DFT results

Calculations on the (10-10) surface of Cs2CaCdI6 (P-3m1) (7.1 Å film) with GW (G₀W₀@r2SCAN) yield a computed E<sub>gap</sub> of 5.5 eV.

With r²SCAN, we obtain for a (1 0 0) slab of GaPtZr<sub>4</sub> (I422) (13.3 Å film) a computed E<sub>gap</sub> of 0.0 eV.

Calculations on a (0 1 0) slab of NiCoZr<sub>2</sub> (P2<sub>1</sub>/m) (6.0 Å film) with HISS yield a computed E<sub>gap</sub> of 0.0 eV.

With WC, we obtain for Pt<sub>2</sub>W (Cmcm) a computed E<sub>gap</sub> of 0.0 eV.